## AlTaO4 in I-4m2
PBE results
lowest zone-center optical phonon frequency (negative if imaginary): 168.2 1/cm
one-third of the trace of the high-frequency dielectric tensor: 4.414
long-wavelength index of refraction (isotropic average): 2.101
Δn (ne − no): 0.009

## trigonal ordered Sn₁.₅Si₁.₅C in P3m1
LDA results
volume: 21 Å3/atom

## Mg3N2O8 in P21/c, +2% uniaxial strain along [001], other dimensions held
PBE0@PBE results
computed bandgap: 7.8 eV

## TiMoCo4 in P-6m2
LDA results
density of states N(E) averaged over approximately EF ± 0.4 eV: 1.581 states/eV per atom
spin polarization near EF: -2.55 %
largest local magnetic moment (spin contribution): 0.624 Bohr magnetons

## TiV3O8 in Pmm2
r²SCAN results
remark: doubtful: it includes the strain energy of another functional's geometry
E − E(Immm ordering): -7.468 meV per atom

## monoclinic Os₂GaP in P2₁
r²SCAN results
me*: 1.42 mₑ

## trigonal Cd₃S₂Se in P3m1, at 3 GPa
vdW-DF results
elastic constant C33: 90.29 GPa
elastic constant C44: 8.29 GPa
Poisson's ratio (Voigt–Reuss–Hill average): 0.418
polycrystalline longitudinal elastic wave velocity vl: 3.950 km/s
vt (polycrystal): 1.480 km/s
Debye temperature from elastic constants: 167.1 K

## hexagonal HfTa₂NbN₄ in P6̄m2, +3.6% biaxial strain in the (0001) plane
PBEsol results
volume: 11 Å3/atom

## orthorhombic NbVO₅ in Pnma
r²SCAN results
net magnetic moment μ: 0.0 Bohr magnetons per atom

## Ag12Sn3Sb in Pmm2
LDA results
remark: doubtful
density of states N(E) averaged over approximately EF ± 0.4 eV: 0.259 states/eV per atom

## tetragonal PbBi₂SnO₆ in P4/mmm, at 1.5 GPa
PBEsol results
density of states N(E) averaged over approximately EF ± 0.2 eV: 0.153 states/eV per atom

## Ti2Ag in I4/mmm, on the lattice of Zr2Ag
PET-MAD-S 1.6 (machine-learned potential) results
lowest zone-center optical phonon frequency (negative if imaginary): 61.09 1/cm